Calculated properties

Q: What does r²SCAN+D3(BJ)-ATM+SOC give for C₆H₆In₂F₂S₄ [P1̄] (external pressure of 1 GPa) (remark: doubtful)?
A: The hole conductivity effective mass (directional harmonic mean) is 3.567 m₀.

Task: estimate the DFT (r2SCAN) result for S₂SeTeZn₄ [P3m1].
Answer: hole conductivity effective mass (directional harmonic mean) 0.328 m₀

Q: What does DFT (r2SCAN) give for Cd₄SSe₂Te [I4̄2m]?
A: The hole conductivity effective mass (directional harmonic mean) is 0.263 m₀, the shear modulus (VRH average) is 15.39 GPa, the Hill Young's modulus E_H is 41.93 GPa, the c11 is 62.57 GPa and the c12 is 44.95 GPa.

Q: What does DFT (PBEsol) give for BiNbO₄ (bismuth niobate) [Cmc2₁] (uniaxial strain ε = +1% along [010])?
A: The hole conductivity effective mass (directional harmonic mean) is 1.438 m₀, the strain energy E_s is 0.258 meV atom⁻¹ and the uniaxial stress (tension positive) is 0.981 GPa.

Task: estimate the rSCAN result for post-aragonite calcium carbonate [Pmmn] (external pressure of 6 GPa).
Answer: hole conductivity effective mass (directional harmonic mean) 1.359 m₀

Q: What does TASK give for La₂STe₂ [R3̄m] (biaxially strained by +3% in the (0001) plane)?
A: The hole conductivity effective mass (directional harmonic mean) is 1.597 m₀.

Task: estimate the r²SCAN+SOC result for Ag2HgBr2I2 [P1].
Answer: hole conductivity effective mass (directional harmonic mean) 0.550 m₀

Task: estimate the DFT (r2SCAN) result for K₂O (potassium oxide) [P4₂/mnm] (remark: doubtful).
Answer: hole conductivity effective mass (directional harmonic mean) 4.043 m₀

Task: estimate the DFT (r2SCAN) result for AgAlGeS₄ [I4̄] (uniaxial strain ε = +2% along [001]).
Answer: hole conductivity effective mass (directional harmonic mean) 1.315 m₀, median optical excitation energy 6.443 eV, strain energy E_s 0.685 meV atom⁻¹ and uniaxial stress (tension positive) 0.501 GPa

Q: What does DFT (PBEsol) give for MgSb₂O₆ (magnesium antimonate) [P4̄2₁m] (remark: doubtful: the gap is so narrow that the bands may be inverted)?
A: The hole conductivity effective mass (directional harmonic mean) is 4.544 m₀.

Q: What does HLE16 give for Ba₂Na₄S₅SeSn₂Te₂ [Cm]?
A: The hole conductivity effective mass (directional harmonic mean) is 1.827 m₀.

Q: What does DFT (LDA) give for Mg₃O₆Sn₂Zn [P4mm] (external pressure of 3 GPa)?
A: The hole conductivity effective mass (directional harmonic mean) is 1.748 m₀.

Q: What does DFT (PBEsol) give for I₃InK [R3̄]?
A: The hole conductivity effective mass (directional harmonic mean) is 0.747 m₀, the shear modulus (VRH average) is 4.53 GPa, the Hill Young's modulus E_H is 12.29 GPa, the c11 is 21.24 GPa and the c12 is 11.03 GPa.

Task: estimate the r²SCAN+rVV10 result for Be₂STe [I4̄2d].
Answer: hole conductivity effective mass (directional harmonic mean) 0.549 m₀

Q: What does DFT (PBEsol) give for In₇Te₁₀ [R32] (external pressure of 6 GPa)?
A: The hole conductivity effective mass (directional harmonic mean) is 0.873 m₀.

Q: What does MN12-SX give for alpha-quartz GeO2 [P3121] (remark: doubtful)?
A: The hole conductivity effective mass (directional harmonic mean) is 2.573 m₀.